DFT results

Mo36N19 in C2/m, neutral N vacancy
functional: r2SCAN
change of the net moment by a vacancy: 0.00 μB

ThScAl in I4/mmm
functional: r2SCAN
shear modulus: 22 GPa
Young's modulus: 60 GPa

Pt₁₁Ge₆ in P4̄m2
functional: PBEsol
bulk modulus: 183 GPa

Mn₃FeCo₄As₂ in I4/mmm
functional: r2SCAN
bulk modulus: 129 GPa

Cs₂AgH₂I₂F₃ in C2, (151) facet
functional: r2SCAN+rVV10
surface energy: 0.23 J/m²

LiGdHg₇Cd₇Te₈Se₈ in P1
functional: HSEsol
formation energy: -0.58 eV per atom

Zr₂Ru₃Si in P6₃/mmc
functional: PBEsol
bulk modulus: 216 GPa

Ba₃Tb₂O₆ in P4₂/mnm
functional: r2SCAN
bulk modulus: 87 GPa

LiZrTiTaC₂S₂ in R3m
functional: PBEsol
volume: 13.2 Å³ per atom

In₂SiF₆ in Fm3̄m
functional: r2SCAN+rVV10
bulk modulus: 27 GPa

YAsTe in Pnma
functional: HSE06
calculated least direct gap: 0.60 eV
calculated band gap with spin-orbit coupling: 0.53 eV

Zr₅Al₁₃Ge₂ in I4/m, (132) facet
functional: r2SCAN
surface energy: 1.51 J/m²

hcp magnesium
functional: r2SCAN
density: 1.80 g/cm³
energy above competing phases: -2 meV/atom
cohesive energy: 1.71 eV/atom
states at Fermi level: 0.36 per eV per atom
experiment: density 1.74 g/cm³ (hex), cohesive energy 1.53 eV per atom

Mg₈Ni₁₅PtO₂₄ in Cmm2
functional: r2SCAN+U
density: 6.11 g/cm³
energy above competing phases: 67 meV/atom

Cs₃Pd₃In₅ in P6̄m2
functional: r2SCAN+rVV10
density: 4.65 g/cm³
cohesive energy: 2.98 eV/atom
states at Fermi level: 0.491 per eV per atom

Al3TiN4 in Pmn21
functional: HSE06
calculated band gap: 1.91 eV